At the r2SCAN + SOC level, electrons in Cu2HgSnSe3S in Cm (remark: The undoped crystal's own electrons and holes change the coefficient by 10 μV/K or more up to 10¹⁸ per cm³ at 300 K, up to 10¹⁹ at 600 K and up to 10²⁰ at 900 K, and the second set's often at heavier doping and lower temperature too. Those values hang on the gap, and on giving electrons and holes the same relaxation time. r2SCAN can close a real gap. HSE06 gives these bands a gap of 0.40 eV) shows a thermopower S with 1e+18 carriers/cm³ at 300 K of -68 uV/K, a thermopower S with 1e+19 carriers/cm³ at 300 K of -72 uV/K and a thermopower S with 1e+20 carriers/cm³ at 300 K of -54 uV/K.
According to HSE06 + SOC, holes in the valence band of trigonal AlSiSe3 in P-31m has a thermopower S with 1e+18 carriers/cm³ at 300 K of 673 uV/K, a thermopower S with 1e+19 carriers/cm³ at 300 K of 475 uV/K, a thermopower S with 1e+20 carriers/cm³ at 300 K of 277 uV/K and a thermopower S with 1e+21 carriers/cm³ at 300 K of 86 uV/K.
According to HSE06 + SOC, n-type conduction in triclinic NaClO4·2H2O in P-1 has a thermopower S with 1e+18 carriers/cm³ at 300 K of -421 uV/K, a thermopower S with 1e+19 carriers/cm³ at 300 K of -229 uV/K and a thermopower S with 1e+20 carriers/cm³ at 300 K of -77 uV/K.
At the r2SCAN + SOC level, holes in Al3BC in P63/mmc (remark: The undoped crystal's own electrons and holes change the coefficient by 10 μV/K or more up to 10¹⁸ per cm³ at 600 K and up to 10¹⁹ at 900 K, and the second set's often at heavier doping and lower temperature too. Those values hang on the gap, and on giving electrons and holes the same relaxation time. r2SCAN usually makes a gap too narrow. HSE06 gives these bands a gap of 0.99 eV) shows a thermopower S with 1e+18 carriers/cm³ at 300 K of 533 uV/K, a thermopower S with 1e+19 carriers/cm³ at 300 K of 336 uV/K, a thermopower S with 1e+20 carriers/cm³ at 300 K of 155 uV/K and a thermopower S with 1e+21 carriers/cm³ at 300 K of 39 uV/K.
At the r2SCAN + SOC level, holes in the valence band of olivine LiInGeO4 shows a thermopower S with 1e+18 carriers/cm³ at 300 K of 674 uV/K, a thermopower S with 1e+19 carriers/cm³ at 300 K of 476 uV/K, a thermopower S with 1e+20 carriers/cm³ at 300 K of 282 uV/K and a thermopower S with 1e+21 carriers/cm³ at 300 K of 113 uV/K.
According to r2SCAN + SOC, holes in the valence band of monoclinic Ga3BN4 in Cm has a thermopower S with 1e+18 carriers/cm³ at 300 K of 498 uV/K, a thermopower S with 1e+19 carriers/cm³ at 300 K of 303 uV/K, a thermopower S with 1e+20 carriers/cm³ at 300 K of 128 uV/K and a thermopower S with 1e+21 carriers/cm³ at 300 K of 57 uV/K.
At the r2SCAN + SOC level, holes in the valence band of orthorhombic Ge2Ta2O7 in Cmc2_1 shows a thermopower S with 1e+18 carriers/cm³ at 300 K of 600 uV/K, a thermopower S with 1e+19 carriers/cm³ at 300 K of 401 uV/K, a thermopower S with 1e+20 carriers/cm³ at 300 K of 204 uV/K and a thermopower S with 1e+21 carriers/cm³ at 300 K of 59 uV/K.
According to r2SCAN + SOC, n-type conduction in tetragonal Ba2AgCuS2F2 in P-4m2 has a thermopower S with 1e+18 carriers/cm³ at 300 K of -379 uV/K, a thermopower S with 1e+19 carriers/cm³ at 300 K of -191 uV/K and a thermopower S with 1e+20 carriers/cm³ at 300 K of -59 uV/K.
At the HSE06 + SOC level, holes in the valence band of monoclinic SrMgGe2O6 in C2/c (remark: The holes are so heavy that they may hop rather than move in bands, which the calculation assumes) shows a thermopower S with 1e+18 carriers/cm³ at 300 K of 772 uV/K, a thermopower S with 1e+19 carriers/cm³ at 300 K of 573 uV/K, a thermopower S with 1e+20 carriers/cm³ at 300 K of 375 uV/K and a thermopower S with 1e+21 carriers/cm³ at 300 K of 174 uV/K.
According to HSE06 + SOC, holes in the valence band of monoclinic C12H18BaN8O10 in C2 has a thermopower S with 1e+18 carriers/cm³ at 300 K of 720 uV/K, a thermopower S with 1e+19 carriers/cm³ at 300 K of 521 uV/K, a thermopower S with 1e+20 carriers/cm³ at 300 K of 321 uV/K and a thermopower S with 1e+21 carriers/cm³ at 300 K of 105 uV/K.
At the r2SCAN + SOC level, n-type conduction in tetragonal CuMg2GaSe4 in I-42m shows a thermopower S with 1e+18 carriers/cm³ at 300 K of -269 uV/K, a thermopower S with 1e+19 carriers/cm³ at 300 K of -104 uV/K and a thermopower S with 1e+20 carriers/cm³ at 300 K of -31 uV/K.
According to r2SCAN + SOC, n-type conduction in monoclinic La2Te4O11 in C2/c has a thermopower S with 1e+18 carriers/cm³ at 300 K of -645 uV/K, a thermopower S with 1e+19 carriers/cm³ at 300 K of -446 uV/K, a thermopower S with 1e+20 carriers/cm³ at 300 K of -249 uV/K and a thermopower S with 1e+21 carriers/cm³ at 300 K of -64 uV/K.
At the HSE06 + SOC level, holes in the valence band of orthorhombic Ag2GeTe2S in Cmc2_1 shows a thermopower S with 1e+18 carriers/cm³ at 300 K of 548 uV/K, a thermopower S with 1e+19 carriers/cm³ at 300 K of 350 uV/K, a thermopower S with 1e+20 carriers/cm³ at 300 K of 161 uV/K and a thermopower S with 1e+21 carriers/cm³ at 300 K of 47 uV/K.
According to HSE06 + SOC, n-type conduction in tetragonal ordered Sn0.8Ge0.2Se in I4 has a thermopower S with 1e+18 carriers/cm³ at 300 K of -432 uV/K, a thermopower S with 1e+19 carriers/cm³ at 300 K of -236 uV/K, a thermopower S with 1e+20 carriers/cm³ at 300 K of -73 uV/K and a thermopower S with 1e+21 carriers/cm³ at 300 K of -24 uV/K.
According to HSE06 + SOC, n-type conduction in orthorhombic KPO2F2 in Pnma has a thermopower S with 1e+18 carriers/cm³ at 300 K of -419 uV/K, a thermopower S with 1e+19 carriers/cm³ at 300 K of -227 uV/K and a thermopower S with 1e+20 carriers/cm³ at 300 K of -75 uV/K.
According to HSE06 + SOC, holes in the valence band of trigonal CaPtTeO6 in P312 (remark: The holes are so heavy that they may hop rather than move in bands, which the calculation assumes) has a thermopower S with 1e+18 carriers/cm³ at 300 K of 780 uV/K, a thermopower S with 1e+19 carriers/cm³ at 300 K of 581 uV/K, a thermopower S with 1e+20 carriers/cm³ at 300 K of 384 uV/K and a thermopower S with 1e+21 carriers/cm³ at 300 K of 192 uV/K.
According to HSE06 + SOC, n-type conduction in rhombohedral NaNbN2 in R-3m has a thermopower S with 1e+18 carriers/cm³ at 300 K of -548 uV/K, a thermopower S with 1e+19 carriers/cm³ at 300 K of -351 uV/K, a thermopower S with 1e+20 carriers/cm³ at 300 K of -168 uV/K and a thermopower S with 1e+21 carriers/cm³ at 300 K of -53 uV/K.
According to r2SCAN + SOC, n-type conduction in scheelite-type LaAsO4 has a thermopower S with 1e+18 carriers/cm³ at 300 K of -571 uV/K, a thermopower S with 1e+19 carriers/cm³ at 300 K of -381 uV/K, a thermopower S with 1e+20 carriers/cm³ at 300 K of -235 uV/K and a thermopower S with 1e+21 carriers/cm³ at 300 K of -124 uV/K.
At the r2SCAN + SOC level, holes in the valence band of hexagonal diamond Si (remark: The undoped crystal's own electrons and holes change the coefficient by 10 μV/K or more up to 10¹⁸ per cm³ at 600 K and up to 10¹⁹ at 900 K, and the second set's often at heavier doping and lower temperature too. Those values, of which some even have their sign reversed, hang on the gap, and on giving electrons and holes the same relaxation time. r2SCAN usually makes a gap too narrow. HSE06 gives these bands a gap of 0.95 eV) shows a thermopower S with 1e+18 carriers/cm³ at 300 K of 426 uV/K, a thermopower S with 1e+19 carriers/cm³ at 300 K of 239 uV/K and a thermopower S with 1e+20 carriers/cm³ at 300 K of 88 uV/K.
At the r2SCAN + SOC level, n-type conduction in rhombohedral ordered HgSe0.8S0.2 in R3m (remark: The undoped crystal's own electrons and holes change the coefficient by 10 μV/K or more up to 10¹⁸ per cm³ at 300 K, up to 10¹⁹ at 600 K and up to 10¹⁹ at 900 K, and the second set's often at heavier doping and lower temperature too. Those values hang on the overlap, and on giving electrons and holes the same relaxation time. r2SCAN can close a real gap. HSE06 gives these bands no gap) shows a thermopower S with 1e+18 carriers/cm³ at 300 K of -76 uV/K, a thermopower S with 1e+19 carriers/cm³ at 300 K of -84 uV/K and a thermopower S with 1e+20 carriers/cm³ at 300 K of -23 uV/K.
At the r2SCAN + SOC level, holes in the valence band of tetragonal ordered AlSb0.5As0.5 in P-4m2 (remark: The undoped crystal's own electrons and holes change the coefficient by 10 μV/K or more up to 10¹⁸ per cm³ at 900 K, and the second set's often at heavier doping and lower temperature too. Those values hang on the gap, and on giving electrons and holes the same relaxation time. r2SCAN usually makes a gap too narrow. HSE06 gives these bands a gap of 1.14 eV) shows a thermopower S with 1e+18 carriers/cm³ at 300 K of 374 uV/K, a thermopower S with 1e+19 carriers/cm³ at 300 K of 204 uV/K, a thermopower S with 1e+20 carriers/cm³ at 300 K of 105 uV/K and a thermopower S with 1e+21 carriers/cm³ at 300 K of 37 uV/K.
At the HSE06 + SOC level, n-type conduction in monoclinic ordered Sr1.25Ca0.75Si in Pm shows a thermopower S with 1e+18 carriers/cm³ at 300 K of -354 uV/K, a thermopower S with 1e+19 carriers/cm³ at 300 K of -169 uV/K, a thermopower S with 1e+20 carriers/cm³ at 300 K of -50 uV/K and a thermopower S with 1e+21 carriers/cm³ at 300 K of -34 uV/K.
At the HSE06 + SOC level, electrons in Ba2Bi2O7 in Imma shows a thermopower S with 1e+18 carriers/cm³ at 300 K of -352 uV/K, a thermopower S with 1e+19 carriers/cm³ at 300 K of -168 uV/K and a thermopower S with 1e+20 carriers/cm³ at 300 K of -48 uV/K.
At the HSE06 + SOC level, electrons in K2Pb2Ge2O7 in P-3 shows a thermopower S with 1e+18 carriers/cm³ at 300 K of -491 uV/K, a thermopower S with 1e+19 carriers/cm³ at 300 K of -296 uV/K, a thermopower S with 1e+20 carriers/cm³ at 300 K of -123 uV/K and a thermopower S with 1e+21 carriers/cm³ at 300 K of -40 uV/K.